PET-OMat-S (machine-learned potential) gives hexagonal CaY<sub>3</sub> (space group P-6m2, hexagonal) a formation energy of 0.05 eV/atom.

optB86b-vdW predicts that a neutral tantalum-on-vanadium antisite in hexagonal TaNb<sub>2</sub>VN<sub>4</sub> (space group P-6m2, hexagonal) (periodic cell with 32 atoms) has an electronic density of states near the Fermi level (within about 0.4 eV) of 0.161 states/eV per atom.

r2SCAN+rVV10 predicts that the (100) surface of rammelsbergite (NiAs2) (space group Pnnm) (9.5 Å film) (remark: doubtful: it includes the strain energy of another functional's geometry) has a surface energy γ of 1.55 J m⁻².

DFT-PBEsol predicts that a (110)-oriented surface of monoclinic TiV<sub>5</sub> (space group C2/m, monoclinic) (film thickness 3.6 Å) has a work function Φ of 4.09 eV.

WC gives indium substituting for gallium (2-fold site) in tetragonal FeGa<sub>5</sub> (space group I4/mcm, tetragonal) (1 of 20 replaced) (remark: doubtful) a spin polarization around the Fermi energy of -18.13 %, a total magnetization of the cell of 2.309 μB and a maximum local spin moment of 0.741 μB.

DFT-PBEsol predicts that the (010) surface of Fe3B4 (space group Immm) (7.4 Å film) has an electronic density of states near the Fermi level (within about 0.2 eV) of 0.609 states/eV per atom, a spin polarization around the Fermi energy of -42.63 % and a maximum local spin moment of 1.386 μB.

DFT-PBEsol predicts that a (10-11)-oriented surface of rhombohedral Mo<sub>3</sub>N<sub>2</sub> (space group R-3m, rhombohedral) (film thickness 9.8 Å) has a work function Φ of 4.57 eV.

DFT-HSE06 predicts that Rh substituting for Pt (site 2 of 2) in HfSnPt2Se8 (space group P2/m) (1 in 4) (remark: doubtful: it includes the strain energy of another functional's geometry) has a ΔE<sub>sub</sub> of 0.05 eV.

DFT-PBEsol predicts that scandium substituting for hafnium in cubic HfRhCuAl (space group F-43m, cubic) (1 of 8 replaced) has an electronic density of states near the Fermi level (within about 0.4 eV) of 0.569 states/eV per atom.

r2SCAN+rVV10 predicts that the (110) surface of CaNiIn4 (space group Cmcm) (8.5 Å film) has an electronic density of states near the Fermi level (within about 0.2 eV) of 0.586 states/eV per atom.

DFT-PBEsol gives a (11-20)-oriented surface of rhombohedral Mg<sub>2</sub>Zn<sub>3</sub>S<sub>4</sub>Te (space group R3m, rhombohedral) (film thickness 3.9 Å) an EA of 3.41 eV.

DFT-HSE06 predicts that a (110)-oriented surface of tetragonal Ru<sub>2</sub>CoCuAl<sub>2</sub> (space group P4/mmm, tetragonal) (film thickness 8.2 Å) (remark: doubtful: it includes the strain energy of another functional's geometry) has a surface energy γ of 2.10 J m⁻².